DFT results

1. amorphous Al2O3 bearing 7.2 OH groups per square nanometer, Cl atom (bonded to Si; Cl-Si 2.06 Å; one of 2 alike) of intact adsorbed SiCl4, areal coverage of 0.90 per square nanometer: HSE06 ΔSCF on r²SCAN+rVV10 geometries (remark: not checked against measurements; one small patch, and a learned potential made the glass; the surface is metastable, as it has a lower form; a bond of the surface opens) core-level Cl 2p3/2 binding-energy shift (relative to Cl bonded to Si in gaseous SiCl4) -2.11 eV
2. silanol-terminated SiO2 (α-cristobalite, (101) face) with 4.9 single ≡Si–OH sites per nm², Cl atom (in Cl2H2MoNO; bonded to Mo; accepting an H bond from O; one of 2 alike) of the adsorbed product of the step O-MoOCl3* + NH3 → O-MoOCl2(NH2)* + HCl (earlier: MoOCl4 binds at O-H and loses Cl as HCl), areal coverage of 0.61 per square nanometer: r²SCAN ΔSCF on r²SCAN+rVV10 geometries (remark: not checked against measurements; the product may have lower forms) core-level Cl 2p3/2 binding-energy shift (relative to Cl bonded to Mo in gaseous MoOCl4) -1.45 eV, initial-state part of the Cl 2p3/2 shift (relative to Cl bonded to Mo in gaseous MoOCl4) -1.13 eV, final-state (screening) part of the Cl 2p3/2 shift (relative to Cl bonded to Mo in gaseous MoOCl4) -0.32 eV
3. 0.25 ML O(hcp)/Ru(0001)-(2×2), Cl atom (bonded to 3 Ru of the surface) of reacted SnCl4 (split into Cl3Sn (on O and Ru) and Cl (on Ru)), areal coverage of 0.99 per square nanometer: PBEsol ΔSCF on r²SCAN+rVV10 geometries (remark: not checked against measurements; other products may be lower) core-level Cl 2p3/2 binding-energy shift (relative to Cl bonded to Sn in gaseous SnCl4, after adding the adsorbate-free surface's work function) -2.35 eV